Mg40Ti21Zr18B21 metallic glass (at.%) / r2SCAN (remark: a learned potential made the glass; the alloy has partly unmixed; this method failed its lab check) / total thermal conductivity (100 K) 1.66 W/(m K) / total thermal conductivity (150 K) 2.37 W/(m K) / total thermal conductivity (200 K) 3.03 W/(m K) / total thermal conductivity (250 K) 3.67 W/(m K) / total thermal conductivity (400 K) 5.56 W/(m K) / total thermal conductivity (500 K) 6.84 W/(m K)
Ti58Ca24La12W6 metallic glass (at.%) / r2SCAN (remark: a learned potential made the glass; the alloy has partly unmixed; this method failed its lab check) / total thermal conductivity (100 K) 1.54 W/(m K) / total thermal conductivity (150 K) 2.19 W/(m K) / total thermal conductivity (200 K) 2.82 W/(m K) / total thermal conductivity (250 K) 3.44 W/(m K) / total thermal conductivity (400 K) 5.30 W/(m K) / total thermal conductivity (500 K) 6.55 W/(m K)